| crystal | space group | system | theory | density of states within about 0.2 eV of the Fermi level [states/eV per atom] | energy relative to the unstrained cell [meV/atom] | mean in-plane stress, positive in tension [GPa] |
|---|---|---|---|---|---|---|
| cubic Hf3ZrCN3 | Pm-3m | -0.8% isotropic strain within the (110) plane | DFT-r2SCAN | 0.266 | 2.776 | -4.698 |